DFT results

Within r²SCAN+rVV10 with HSE06 band edges, the orthorhombic CaCl2(100)/tetragonal BaO2(110) heterointerface is found to have a valence offset (film less substrate) of -2.56 eV and a conduction offset (film less substrate) of 0.62 eV.
the orthorhombic perovskite NaMgF3(001)/cubic Ho2O3(110) heterointerface was studied in r²SCAN+rVV10 with HSE06 band edges (remark: 4f levels left out), where its valence offset (film less substrate) equals -3.37 eV and its conduction offset (film less substrate) equals 0.70 eV.
Within r²SCAN+rVV10, P63/mmc MoS2(0001) on P63/mmc WSe2(0001) is found to have a work of separation of 0.39 J/m², a shortest distance across of 3.59 Å and an interface dipole of 0.22 eV.
Within r²SCAN+rVV10 with HSE06 band edges, the zinc-blende ZnTe(110)/tetragonal InGaAs2(100) [zincblende (110)] heterointerface (remark: not checked against measurements) is found to have a valence offset (film less substrate) of -0.26 eV and a conduction offset (film less substrate) of 1.21 eV.